Al2 Cu5 Ga1 (I4/mmm, #139) by DFT (r2SCAN) → resistivity times mean free path along worst axis 11.5 ×10⁻¹⁶ Ω m²